First-principles data

According to RPBE//rev-vdW-DF2, the reaction AlCpCl* → AlCl* + (Cp)* on Al-terminated Ni2Al3(10-11) (remark: this method puts whole depositions too far uphill) has a surface reaction energy ΔE, each adsorbate in its own cell of -0.90 eV.
At the RPBE//rev-vdW-DF2 level, the formation of Mo(NH3)* and P* from Mo(NH3)P* on the Mo/N-terminated β-Mo2N(001) slab (remark: this method puts whole depositions too far uphill) shows a surface reaction energy ΔE, each adsorbate in its own cell of 0.17 eV.
According to r²SCAN+rVV10//rev-vdW-DF2, the reaction Hf(CH3O)(MeCp)* → Hf(CH3O)* + (MeCp)* on Hf/N-terminated HfN(100) (remark: this method puts whole depositions too far uphill) has a surface reaction energy ΔE, each adsorbate in its own cell of 1.36 eV.
According to rev-vdW-DF2 on r²SCAN+rVV10 geometries, the reaction La-O + HF → La-F + H-O of one molecule with one La-O bond in glassy La2Hf2O7 (one site picked for a low TS, d(La–O) = 2.39 Å, CN(attacked La) = 8 O, CN(leaving O) = 1 Hf + 2 La, angles to the bond at O = 100°, 115°) (remark: the same calculation in r2SCAN+rVV10 missed its lab check on reaction energies; a learned potential made the glass; other bonds change too; the search is unsure in glasses with a metal; the molecule falls apart with no barrier; the attacked bond doesn't fully break; the energy may include a settling of the glass) has an energy of reaction from the separated gas molecule and glass, negative when energetically favored of -1.20 eV.
According to rev-vdW-DF2, the reaction Cu(hfac)* + H* → Cu* + Hhfac* on Al/Cu-terminated η2-CuAl(001) (axes b < c < a) (Hhfac: hexafluoroacetylacetone (enol), hfac: hexafluoroacetylacetonate) (remark: this method puts whole depositions too far uphill) has a surface reaction energy ΔE, each adsorbate in its own cell of 0.43 eV.
According to optB88-vdW//rev-vdW-DF2, dissociation of adsorbed AlI2 into AlI* and I* on Al-terminated NiAl(100) (remark: this method puts whole depositions too far uphill; an adsorbate has partly split) has a surface reaction energy ΔE, each adsorbate in its own cell of -0.54 eV.
At the RPBE//rev-vdW-DF2 level, the reaction COOH* → CO* + OH* on Ir(100) (remark: not checked against measurements) shows a surface reaction energy ΔE, each adsorbate in its own cell of -0.71 eV.
At the r²SCAN+rVV10 level, the etch step *RuCl + *Cl → RuCl2(g) (the Ru is an adatom, and takes Cl from the terrace) on RuAl(110) with 6.0 Cl per nm² on its terrace (1.00 nm² surface cell) (remark: not checked against measurements; its electronic state is in doubt; r2SCAN+rVV10's magnetism here may be an artefact) shows an E_rxn to the adsorbed product (lowest-energy configuration found) of -0.02 eV.
At the r²SCAN+rVV10//rev-vdW-DF2 level, the reaction ZrI2* + H* → ZrI* + HI* on Al-terminated D023-ZrAl3(110) (remark: this method puts whole depositions too far uphill) shows a surface reaction energy ΔE, each adsorbate in its own cell of 2.16 eV.
According to RPBE//r²SCAN+rVV10, the reaction PH2* + H* → PH* + H2(g) (elimination from an adsorbed fragment; the group's H leaves with the other site's H) at neighbouring atoms of two dimers in one row (Ge-PH2 and Ge-H) on otherwise H-covered Ge(001)-2×1 (2.56 nm² cell) (remark: not checked against measurements; the path's product lies well above the lowest) has a reaction energy ΔE_r to the isolated products of 1.77 eV.
At the PBE0-D3(BJ) on r²SCAN+rVV10 geometries level, the reaction Si-O + HCl → Si-Cl + H-O of one molecule with one Si-O bond in glassy La2Si2O7 (one representative site: d(Si–O) = 1.69 Å, attacked Si neighbors 4 O, leaving O neighbors 2 Si + 1 La, ∠Si–O–X = 90°, 135° from this bond) (remark: the same calculation in r2SCAN+rVV10 missed its lab check on reaction energies; a learned potential made the glass; other bonds change too; the search is unsure in glasses with a metal; includes a lasting rearrangement of the glass) shows an energy of reaction from the separated gas molecule and glass, negative when energetically favored of 2.71 eV.
At the r²SCAN on r²SCAN+rVV10 geometries level, the reaction Ti-O + NH3 → Ti-NH2 + H-O of one molecule with one Ti-O bond in glassy TiSi2O6 (at a typical Ti–O–Ti linkage of 120°, breaking bond 1.79 Å, target Ti bonded to 5 O, leaving O to 2 Ti) (remark: the same calculation in r2SCAN+rVV10 missed its lab check on reaction energies; a learned potential made the glass; other bonds change too; the search is unsure in glasses with a metal; the attacked bond doesn't fully break) shows an energy of reaction from the separated gas molecule and glass, negative when energetically favored of 0.66 eV.
According to r²SCAN+rVV10, the ligand transfer F* + SiHCl(CH3)2 → H* + SiFCl(CH3)2, which hands H to a top Hf atom (originally bonded to 5 F and 3 O) on m-HfO2(-111) fluorinated to 18.3 F per nm² (1.31 nm² surface cell) (remark: not checked against measurements; the product has a lower form; the starting site has a lower form; the surface is metastable, as it has a lower form) has a ΔE_r from isolated reactants to desorbed products of 0.79 eV and an energy to desorb the gaseous product of 0.55 eV.
At the RPBE//rev-vdW-DF2 level, the reaction Co(acac)2* → Co(acac)* + acac* on Al/Co-terminated CoAl(110) (acac: acetylacetonate) (remark: this method puts whole depositions too far uphill; the program warned about an electronic state) shows a surface reaction energy ΔE, each adsorbate in its own cell of -0.63 eV.
At the rev-vdW-DF2//r²SCAN+rVV10 level, the etch step (*N)2(*NH)SiF + CHF3(g) → (*N)2SiF2 + *NH(CHF2) (CHF3 breaking the Si-N back bond (to *NH)) on amorphous Si3N4 with F and NH surface densities of 4.3 and 4.3 nm⁻², respectively (central Si with r(Si–F) = 1.59 Å and r(Si–N) = 1.69, 1.80, 1.84 Å before reaction, scissile bond 1.69 Å, A_cell = 1.16 nm²) (remark: not checked against measurements; its edge-sharing tetrahedra may be unusually reactive; one patch of a glass that a learned potential made; one site of one small amorphous model; other bonds change too; the surface is metastable, as it has a lower form) shows a product energy relative to the separated reactants of -2.60 eV.
According to optB88-vdW//rev-vdW-DF2, the surface reaction NH3(ads) + I(ads) → NH2(ads) + HI(ads) on Co/Si-terminated CoSi2(110) (remark: not checked against measurements) has a surface reaction energy ΔE, each adsorbate in its own cell of 0.93 eV.
According to r²SCAN+rVV10, the reaction Si-N + HBr → Si-Br + H-N of one molecule with one Si-N bond in glassy Si4O5N2 (single site selected for low E_TS, d(Si–N) = 1.75 Å, attacked Si bonded to 2 O + 2 N, leaving N to 3 Si, ∠Si–N–Si = 115° and 129° from this bond) (remark: this method missed its lab check on reaction energies; a learned potential made the glass; the attacked bond doesn't fully break) has an energy of reaction from the separated gas molecule and glass, negative when energetically favored of -0.23 eV.
At the rev-vdW-DF2 level, the elementary step *SiHCH3 → *SiCH3 + *H on the Ni/Si-terminated (010) facet of NiSi in the cell setting with b < a < c (remark: not checked against measurements) shows a surface reaction energy ΔE, each adsorbate in its own cell of -0.18 eV.
According to HSE06-D3(BJ)//r²SCAN+rVV10, the reaction Ga(C2H5)2* → GaC2H5* + H* + C2H4(g) (β-hydride elimination; the group's β H atom goes to a surface In atom that is bonded to its site) at two bonded surface atoms (In-H and P-Ga(C2H5)2) on InP (110) surface, otherwise clean (1.47 nm² surface cell) (remark: not checked against measurements) has a reaction energy ΔE_r to the isolated products of 2.07 eV, a reaction energy with products still adsorbed of 1.71 eV and a desorption energy of the volatile product of 0.36 eV.
At the optB88-vdW//rev-vdW-DF2 level, the reaction CF* → C* + F* on Ru(0001) precovered with 3.9 CN per nm² (1.02 nm² cell) (remark: not checked against measurements) shows a surface reaction energy ΔE, each adsorbate in its own cell of 0.08 eV.
At the r²SCAN+rVV10//rev-vdW-DF2 level, the reaction Rh(MeCp)(chd)* → Rh(MeCp)* + chd* on Rh(100) (chd: 1,3-cyclohexadiene) (remark: this method puts whole depositions too far uphill; an adsorbed state has a lower form, perhaps behind a barrier; a ligand is bound by another atom than usual; an adsorbate's ring lies on the surface, and has nearly left its metal) shows a surface reaction energy ΔE, each adsorbate in its own cell of -3.21 eV.
According to rev-vdW-DF2 on r²SCAN+rVV10 geometries, the reaction Si-N + H2 → Si-H + H-N of one molecule with one Si-N bond in hydrogenated amorphous silicon carbonitride (SiCN:H) with 21% H (modelled as Si46N32C26H28) (at one 1.81 Å bond picked as typical, with the attacked Si bonded to 3 N and 1 C, and the leaving N to 3 Si at angles of 113° and 121° to the bond) (remark: the same calculation in r2SCAN+rVV10 missed its lab check on reaction energies; the glass is a bond-switching model; other bonds change too; this glass's gap and easiest reactions may be those of defects) has an energy of reaction from the separated gas molecule and glass, negative when energetically favored of 1.23 eV.
According to optB88-vdW//rev-vdW-DF2, the reaction SiH4* → SiH3* + H* on Ni-terminated δ-Ni2Si(100) (axes b < a < c) precovered with 5.7 Cl per nm² (1.05 nm² cell) (remark: not checked against measurements) has a surface reaction energy ΔE, each adsorbate in its own cell of -0.12 eV.
At the PBE0-D3(BJ) on r²SCAN+rVV10 geometries level, the reaction Al-O + HCl → Al-Cl + H-O of one molecule with one Al-O bond in amorphous HfAl2O5 (at one 1.99 Å bond picked for a low transition state, with the attacked Al bonded to 5 O, and the leaving O to 2 Al and 1 Hf at angles of 86° and 130° to the bond) (remark: the same calculation in r2SCAN+rVV10 missed its lab check on reaction energies; a learned potential made the glass; other bonds change too; the search is unsure in glasses with a metal; the molecule falls apart with no barrier) shows an energy of reaction from the separated gas molecule and glass, negative when energetically favored of -0.55 eV.
According to r²SCAN+rVV10, the reaction Ga-O + H2O → Ga-OH + H-O of one molecule with one Ga-O bond in glassy InGaZnO4 (representative 1.87 Å Ga–O bond, attacked Ga with 5 O neighbours, leaving O with 1 Ga, 2 Zn, 1 In at 103°, 106°, 131° to the bond) (remark: this method missed its lab check on reaction energies; a learned potential made the glass; other bonds change too; the search is unsure in glasses with a metal; the attacked bond doesn't fully break) has an energy of reaction from the separated gas molecule and glass, negative when energetically favored of 0.06 eV.
According to r²SCAN on r²SCAN+rVV10 geometries, the reaction Si-O + HCl → Si-Cl + H-O of one molecule with one Si-O bond in BPSG with an atomic ratio B:P:Si = 3:2:14 (modeled as Si28B6P4O75) (3-bond average, typical sites) (remark: the same calculation in r2SCAN+rVV10 missed its lab check on reaction energies; the glass is a bond-switching model; at some sites the attacked bond doesn't fully break) has an energy of reaction from the separated gas molecule and glass, negative when energetically favored of 1.41 eV.
According to r²SCAN+rVV10//rev-vdW-DF2, CH3* + SiI* formation from SiICH3* on the (210) plane of HfSi with a terminating Si layer (unit cell edges b < c < a) (remark: not checked against measurements) has a surface reaction energy ΔE, each adsorbate in its own cell of 0.81 eV.
According to r²SCAN on r²SCAN+rVV10 geometries, the reaction Ge-Ge + HF → Ge-F + H-Ge of one molecule with one Ge-Ge bond in amorphous GeSe (at one 2.62 Å bond picked for a low transition state, with the attacked Ge bonded to 2 Se and 2 Ge, and the leaving Ge to 1 Se and 2 Ge at angles of 81° and 101° to the bond) (remark: the same calculation in r2SCAN+rVV10 missed its lab check on reaction energies; a learned potential made the glass; other bonds change too) has an energy of reaction from the separated gas molecule and glass, negative when energetically favored of 0.74 eV.
According to PBE0-D3(BJ) on r²SCAN+rVV10 geometries, the reaction La-O + H2O → La-OH + H-O of one molecule with one La-O bond in glassy La2O3 (reaction at one typical 2.34 Å bond, where the attacked La has 7 O ligands and the departing O binds 4 La at 96°, 102° and 102° to that bond) (remark: the same calculation in r2SCAN+rVV10 missed its lab check on reaction energies; a learned potential made the glass; other bonds change too; the search is unsure in glasses with a metal; the attacked bond doesn't fully break; the search may have missed a lower form) has an energy of reaction from the separated gas molecule and glass, negative when energetically favored of -0.45 eV.
According to RPBE//rev-vdW-DF2, the reaction Al(acac)I* → Al(acac)* + I* on Al/Cu-terminated θ-CuAl2(101) (acac: acetylacetonate) (remark: this method puts whole depositions too far uphill) has a surface reaction energy ΔE, each adsorbate in its own cell of 0.22 eV.
According to r²SCAN+rVV10//rev-vdW-DF2, the reaction cyclo[CH2CH2CH2CH2CH]* → cyclo[CH2CH2CH2CHCH]* + H* on Si/Ti-terminated C54-TiSi2(131) (axes a < b < c) (remark: not checked against measurements) has a surface reaction energy ΔE, each adsorbate in its own cell of 0.30 eV.
At the RPBE//r²SCAN+rVV10 level, the reaction I* + H* → HI(g) (recombinative desorption) at two neighbouring top atoms (Si-I and Ge-H) on H-covered Si(111) surface, apart from the reacting sites (1.15 nm² surface cell) (remark: not checked against measurements) shows a reaction energy ΔE_r to the isolated products of 2.48 eV.